First-principles data

tetragonal CoPt(100) on top of cubic CeO₂(110)
functional: r2SCAN+rVV10 with HSE06 band edges
remark: this method failed a lab check: a barrier's change between two metals on one substrate
Schottky barrier height for electrons: 0.76 eV
Schottky barrier height for holes: 2.71 eV